Simulation summary

- HfZrO₄ (HZO) [Pc], tantalum-magnesium pair (Ta_{Hf}–Mg_{Hf}), polar orthorhombic phase, Hf and Zr in alternate (001) planes, charge -2, spin 1/2, about C1 symmetry, nucleus: Ta with 7 O at 2.01 to 2.31 Å, part of the defect and with the most spin: DFT-HSE06 (remark: transition-metal guests' couplings missed their lab check; much of the isotropic part may be the PAW potential's error; the PAW potential made test molecules' isotropic parts too large; the orbital term is left out, and may be large; the isotropic part lacks core polarization; in a test radical the isotropic part was over 25% off the all-electron value) ¹⁸¹Ta hyperfine matrix eigenvalue with the smallest absolute value -362 MHz, intermediate-magnitude principal value of the ¹⁸¹Ta hyperfine coupling tensor -415 MHz, ¹⁸¹Ta A-tensor principal component with the largest absolute value -614 MHz